* [Sb(OH)₃](aq) + C₂H₈O₇P₂(aq) = [Sb(C₂H₆O₇P₂)(OH)(H₂O)](aq) + H₂O, ligand, in any protonation state: 1-hydroxyethane-1,1-diphosphonate: r²SCAN-D4/SMD//B3LYP-D4 with no outer waters (remark: not checked against measurements, and ωB97M-V/SMD's mean absolute error on binding constants is 8.1 log units) decadic logarithm of Keq at 25 °C 6.2
* the aqueous equilibrium [MoCl5(H2O)]⁻ + Cl⁻ ⇌ [MoCl6]²⁻ + H2O: LC-ωPBE-D3(BJ)/SMD//B3LYP-D4 with no outer waters (remark: the same calculation in ωB97M-V/SMD missed its lab check; the method's mean absolute error on like measurements is 8.8 log units; a species may have a lower form) log₁₀ K_bind (25 °C) 5.1
* Ti_n cluster (n = 2) on a clean wurtzite ZnO(101̄0) slab, most stable isomer identified, with any surface reaction: DFT (PBEsol) (remark: the same calculation in r2SCAN+rVV10 missed its lab check; may include a change of the surface itself; it reacts with the surface, and a lower structure may well be missing) binding energy per atom relative to isolated adatoms (positive = bound) 0.43 eV, E_f/atom, referenced to the bulk metal -2.19 eV, mean adsorption energy per atom relative to free atoms (positive = exothermic) 8.01 eV
* amorphous InGaZnO4, In atom (bonded to 5 O; to 6 O without the defect; 2.35 Å from the defect) at an O vacancy holding one H (charge +1; as H on metal; the missing O was bonded to 1 In, 2 Ga and 1 Zn; nearest metals Ga at 1.9 Å, Zn at 2.1 Å, In at 2.3 Å, Ga at 2.5 Å and Ga at 2.9 Å): r2SCAN meta-GGA (remark: not checked against measurements; a learned potential made the glass; without the cell's charged background, about 0.2 eV higher per unit of positive charge; with the core hole its sign may differ) In 1s BE shift (initial state only) vs. mean In BE of the defect-free film 0.28 eV, initial-state ΔBE(In 1s) vs. the same atom without the defect 0.53 eV
* reaction HCl* → Cl* + H* on Al/Ni-terminated NiAl(110) precovered with 8.5 O per nm², in-plane cell area 0.94 nm²: RPBE//rev-vdW-DF2 (remark: not checked against measurements; the surface itself rearranges; the layer rearranges into a higher form than its reference, and a lower one may exist) ΔE_rxn (species adsorbed separately) -0.33 eV
* gaseous TiFCl, name: chlorofluorotitanium: binary-encounter-Bethe (BEB) theory on Hartree-Fock orbitals with an ωB97M-V threshold (remark: not checked against measurements; Hartree-Fock's electronic state may differ from DFT's) peak total electron-impact ionisation cross-section 7.45 Å², incident electron energy at maximum ionization cross section 82 eV
* Σ9 (221)[1-10] symmetric tilt grain boundary in diamond-cubic C: r2SCAN meta-GGA (remark: not checked against measurements) GB energy 1.298 J m-2, grain boundary excess volume per unit area 0.07 Å
* β-trisilicon tetranitride, Oᵢ-Si_N complex, ground-state structure at each charge state q: r2SCAN meta-GGA (remark: not checked against measurements) minimum principal component of the elastic dipole tensor, charge state -1, Fermi level at the valence band maximum (positive for expansion) 20.7 eV, median eigenvalue of Pij for q = -1 and EF = Ev (positive = lattice expansion) 23.7 eV, maximum eigenvalue of the elastic dipole tensor Pij for q = -1 and EF = E_VBM (positive = expansive) 34.7 eV
* CaF2 (Fm-3m), Na on Ca's site: HSE06 hybrid DFT (remark: a lower state may be missing; a further charge may be stable; not checked against measurements) highest stable defect charge state 1 e, lowest stable charge state -1 e
* hydrogenated amorphous SiCN with 21 atomic percent hydrogen (simulated as Si₄₆N₃₂C₂₆H₂₈), one CH4 molecule: rev-vdW-DF2 on r²SCAN+rVV10 geometries (remark: not checked against measurements; the glass is a bond-switching model; for the intact gas, which may also react with the glass; in some cells counted from a lower form of the glass) 5-cell median of the bottleneck energy on the easiest diffusion path through the glass, relative to the most stable site 2.95 eV
* SiH2 adsorbed on bare CoSi2(111), ending in a Si-Co-Si trilayer, coverage 0.91 per nm², intact: rev-vdW-DF2 closest bonding distance of adsorbate Si to surface Co 2.27 Å
* alpha-Al2O3 (R-3c), P on Al's site, charge +2: r2SCAN meta-GGA net atomic charge from Bader analysis for one Al atom 3.6 Å from the center of the defect 2.51 e